DFT results

Task: estimate the HSE06 result for InCu2Ce2 (space group P4/mbm).
Answer: theoretical band gap 0.00 eV

Task: estimate the BEEF-vdW result for the (101) surface of Cr4Mo (space group I4/m) (d_slab = 10.6 Å) (remark: doubtful: it includes the strain energy of another functional's geometry).
Answer: γ_surf 3.38 J m⁻²

Task: estimate the vdW-DF2 result for VS2H (space group R3m).
Answer: threshold energy for strong absorption (10 per micrometer) 1.881 eV, optical reflectance for 589 nm light 54.94 %, refractive index n (λ = 589 nm) 5.837, extinction coefficient k at 589 nm 2.250, refractive index n (λ = 193 nm) 0.861 and extinction coefficient k at 193 nm 1.511

Task: estimate the r2SCAN result for the (110) surface of Ru2MoHf3 (space group P4/mmm) (d_slab = 11.4 Å).
Answer: mean nearest-neighbor separation 2.754 Å, vertical distance between the film's topmost and bottommost nuclei 9.128 Å and closest atom–atom distance 2.672 Å

Task: estimate the N12-SX result for the (010) surface of InAgTe2 (space group Pna21) (d_slab = 13.6 Å).
Answer: conduction band minimum below the vacuum level 3.73 eV

Q: What does SevenNet-0 (machine-learned potential) give for substitutional Br on the Zn site (site 1 of 2) in β-ZnP2 (sublattice concentration 1/16)?
A: The substitution energy E_sub is 1.39 eV.

Task: estimate the HSE06 result for the (11-20) surface of Mg2Pd3Sn3 (space group P63/mcm) (7.9 Å film) (remark: doubtful).
Answer: density of states within about 0.2 eV of the Fermi energy 0.417 states/eV per atom

Q: What does r2SCAN give for a (001)-oriented film of CoMoGe (film thickness ~14 Å, plane indexed on the ordered lattice, Ta replacing the outermost Mo atoms) (remark: doubtful: the cells may be in different spin or electronic states, so their differences needn't come from the stated change)?
A: The magnetization M is 0.19 μ_B/atom.

Task: estimate the r2SCAN+rVV10 result for substitutional As on the S site (site 4 of 5) in ordered MoReS2.5Te1.5 (space group Pm) (sublattice concentration 1/10).
Answer: a 5.690 Å, cell parameter along the b axis 3.268 Å, cell parameter along the c axis 13.33 Å, average bond length at the dopant site (3 nearest neighbors) 2.547 Å and relative change in volume per atom 0.307 %

Q: What does BEEF-vdW give for substitutional Cd on the In site (next to 3 Cu, 3 In and 8 Ni) in In4Cu3Ni5 (space group P3m1) (sublattice concentration 1/12) (remark: doubtful: it includes the strain energy of another functional's geometry)?
A: The substitution energy E_sub is 0.31 eV.

Q: What does r2SCAN give for the (100) surface of CoRuSc6 (space group I4/mmm) (d_slab = 11.1 Å)?
A: The density of states within about 0.2 eV of the Fermi energy is 0.784 states/eV per atom, the spin polarization ratio near the Fermi energy is 27.52 % and the largest on-site spin moment is 1.480 μB.

Task: estimate the PBEsol result for a (100)-oriented film of Ni3Ru4 (≈8-Å-thick layer, film plane {221} in the underlying cubic frame, outermost Ru exchanged for Fe).
Answer: E_vac − E_F 4.49 eV

Task: estimate the rVV10 result for a 2D sheet of AsP (space group P21/m) (1-layer-thick film).
Answer: energy of cleavage 0.34 J m⁻²

Task: estimate the PBEsol result for substitutional Ga on the Ge site in ordered PtGe0.5Si0.5 (space group Pmma) (Ga doping level: 12.5%).
Answer: a 4.887 Å, cell parameter along the b axis 4.889 Å, cell parameter along the c axis 5.017 Å, average bond length at the dopant site (6 nearest neighbors) 2.562 Å and relative change in volume per atom -0.330 %

Q: What does r2SCAN+D3(BJ)-ATM give for substitutional Te on the Cl site (site 2 of 2) in TaFr2OCl5 (space group I4mm) (sublattice concentration 1/20)?
A: The total magnetic moment per cell is 1 μB and the largest on-site spin moment is 0.527 μB.

Q: What does r2SCAN give for CrCaF5 (space group C2/c)?
A: The formation energy per atom is -3.57 eV per atom.

Task: estimate the PBEsol result for substitutional Rh on the Ca site in Al2CaO4 (space group P21/m) (sublattice concentration 1/4).
Answer: substitution energy E_sub 8.20 eV

Q: What does HSE06 give for the (010) surface of ScInZnSe3 (space group P21/m) (3.9 Å film) (remark: doubtful: it includes the strain energy of another functional's geometry)?
A: The γ_surf is 0.31 J m⁻².

Q: What does r2SCAN+SOC give for substitutional Sn on the Ti site (site 2 of 2) in NbTi4Zr2N7 (space group R-3m) (Sn doping level: 8.33%)?
A: The density of states within about 0.4 eV of the Fermi energy is 0.397 states/eV per atom.

Task: estimate the r2SCAN+rVV10 result for the neutral In vacancy in InMnHfS3 (space group Cmcm) (36-atom simulation cell) (remark: not the ground state).
Answer: density of states within about 0.4 eV of the Fermi energy 0.237 states/eV per atom, spin polarization ratio near the Fermi energy -92.12 %, total magnetic moment per cell 25 μB and largest on-site spin moment 3.941 μB

Task: estimate the MS-PBEl result for a neutral Zr-on-Y antisite in Y4ZrN5 (space group I4/m) (30-atom cell).
Answer: density of states within about 0.4 eV of the Fermi energy 0.178 states/eV per atom

Task: estimate the PBEsol result for ordered Cs2Ba0.5Sr0.5CdAs2 (space group I-42m).
Answer: average volume per atom 35.4 Å³/atom

Task: estimate the PBEsol result for the (110) surface of NaLi2AsO4 (space group Pmn21) (8.4 Å film).
Answer: VBM depth below vacuum 5.50 eV

Task: estimate the PBEsol result for the neutral Ce vacancy in CuCeGe (space group P63/mmc) (24-atom simulation cell).
Answer: average outward displacement of the defect's nearest neighbors 0.002 Å and maximum host-atom displacement 0.063 Å

Task: estimate the TPSS result for the neutral Cd vacancy (next to 1 Se and 3 Te) in ordered Cd0.6Hg0.4Se0.4Te0.6 (space group Cm) (30-atom cell, chemical potentials of the pure elements) (remark: doubtful: it includes the strain energy of another functional's geometry).
Answer: formation enthalpy 2.21 eV

Q: What does HSE12s give for MoV8Nb3 (space group P3m1)?
A: The density of states within about 0.4 eV of the Fermi energy is 0.601 states/eV per atom.

Q: What does HISS give for PtS2Cl2 (space group C2/m) (remark: doubtful)?
A: The hole effective mass (harmonic mean over directions) is 0.453 m0.

Task: estimate the HSE06 result for Al5InP2Sb4 (space group P1).
Answer: theoretical widest band gap in the vicinity of the Fermi level 1.024 eV and theoretical energy separation between the highest filled and lowest empty states 1.024 eV

Task: estimate the PBEsol result for Pd2CoGe5Sb3 (space group P1).
Answer: average volume per atom 19.5 Å³/atom

Q: What does LDA give for a neutral Zn self-interstitial in Zn3GeSb4 (space group I-42m) (32-atom simulation cell)?
A: The density of states within about 0.4 eV of the Fermi energy is 0.383 states/eV per atom.

Task: estimate the PBEsol result for a neutral Ti-on-Ir antisite in Al2GaCuIr2Ti3 (space group Amm2) (27-atom cell, chemical potentials of the pure elements).
Answer: formation enthalpy 2.52 eV

Q: What does PBEsol give for the (110) surface of SnCuBa (space group C2/m) (d_slab = 8.3 Å)?
A: The density of states within about 0.2 eV of the Fermi energy is 0.772 states/eV per atom.